crystal	symmetry	system	measured	theory	result
TaW2N5	Pca21	-	-	r²SCAN	volume per atom 10.6 Å³/atom
SnVO3F	P21	-	-	r²SCAN+rVV10	formation energy -2.44 eV/atom
PdRu2O5	Pmn21	-	-	r²SCAN	largest atom-resolved magnetic moment 0.88 μB; magnetisation μ0M 0.00 T; spin polarization ratio at the Fermi energy (absolute value) 0.00 %
CaC2As2	P-1	-	-	r²SCAN	formation energy -0.46 eV/atom
rutile HfO2	P42/mnm	-	HfO2 (monoclinic, P21/c): cohesive energy = 7.81 eV per atom (atomization enthalpy at 298 K, thermochemical cycle); HfO2 (tetragonal, P42/nmc): density = 10 g/cm³ (high-temperature form)	r²SCAN+rVV10	mass density 9.34 g cm⁻³; crystal binding energy relative to isolated atoms 7.94 eV/atom
Gd3In5S12	P3m1	-	-	r²SCAN	shear modulus 16 GPa; Young's modulus E 41 GPa
Hf3W2Tc4Zn	R3m	-	-	r²SCAN	volume per atom 16.9 Å³/atom
ZnSiN2 (01-12)	R-3m	-	-	r²SCAN	VBM depth below vacuum 5.00 eV
CdTe	P42/mnm	-	-	r²SCAN+rVV10	magnetic moment per atom 0.00 μ_B/atom
SrNiC	I4/mmm	-	-	r²SCAN	mass density 4.64 g cm⁻³; formation energy with respect to competing phases 243 meV/atom; crystal binding energy relative to isolated atoms 4.60 eV/atom
Mn3Al2	R3	-	-	r²SCAN	bulk modulus B 79 GPa
FeNi2Ge2As (001)	Pnma	-	-	r²SCAN	γ_surf 1.40 J m⁻²
InZr3F13	P-3m1	-	-	r²SCAN+rVV10	bulk modulus B 43 GPa
ZnNiRuO4	Imm2	-	-	r²SCAN+U	shear modulus 62 GPa; Young's modulus E 167 GPa
SrCr2Te4	Imma	-	-	HSE06	calculated VBM–CBM gap 0.21 eV
MnRhB	Pnma	-	-	r²SCAN	largest atom-resolved magnetic moment 3.63 μB; magnetisation μ0M 0.00 T; spin polarization ratio at the Fermi energy (absolute value) 0.00 %; energy change from FM to the most stable non-FM ordering -144 meV per magnetic atom
YMn2Co	Cmcm	-	-	r²SCAN	formation energy -0.05 eV/atom
Li2Ru2B3	I4/mmm	-	-	r²SCAN	volume per atom 12.7 Å³/atom
Rb7InGe8Te12	R3	-	-	HSE06	calculated VBM–CBM gap 1.49 eV
Ag2Zn3SiAs4	P1	-	-	r²SCAN+rVV10	mass density 5.96 g cm⁻³; formation energy with respect to competing phases 63 meV/atom; crystal binding energy relative to isolated atoms 2.97 eV/atom; Fermi-level density of states 0.12 per eV per atom
Cu4Si3O10	I41/amd	-	-	r²SCAN+U	formation energy -1.98 eV/atom
tetragonal Mn2B (112)	-	-	-	r²SCAN	workfunction 4.04 eV
Li4Pb3Ni3Nb2O16	Cm	-	-	r²SCAN+U	shear modulus 56 GPa; Young's modulus E 146 GPa
CoBr2	P42/nmc	-	CoBr2 (CdI2 type, P-3m1): formation enthalpy = -55 kcal/mol	r²SCAN+U	formation energy -0.68 eV/atom
Na2AlO(BO3)	Pna21	-	-	r²SCAN	formation energy -2.52 eV/atom
Sc2GeS3	P-3m1	-	-	r²SCAN	volume per atom 18.6 Å³/atom
GeBPO5	P1	-	-	r²SCAN+rVV10	volume per atom 11.3 Å³/atom
ScNbFe3Co	R3m	-	-	revTPSS	mass density 7.84 g cm⁻³; Fermi-level density of states 0.76 per eV per atom
La2Be2GeSi	Imm2	-	-	r²SCAN	volume per atom 20.6 Å³/atom
Mn3Si	I4/mmm	-	Mn3Si (Fm-3m): band gap = 0 eV (metallic, no gap)	r²SCAN	calculated VBM–CBM gap 0.00 eV
SnSe2	Pa-3	-	-	r²SCAN+rVV10	shear modulus 2 GPa; Young's modulus E 6 GPa
FeAlRh2O6	R3	(01-12) surface	-	r²SCAN+U	γ_surf 1.56 J m⁻²